DFT results

Crystal; Space group; Functional; Result
Y₃Pd₃CdIn₂; Amm2; r²SCAN; "density ρ 7.863 g cm⁻³; mean nearest-neighbour distance 2.867 angstrom; cell length a 3.863 angstrom; lattice parameter b 13.20 angstrom; unit-cell edge length c 7.688 angstrom; In-site bond length averaged over the 12 nearest neighbours 3.158 angstrom"
Sc3As2Se; P63/mmc; r²SCAN; DOS within ~0.4 eV of E_F 0.315 states/eV per atom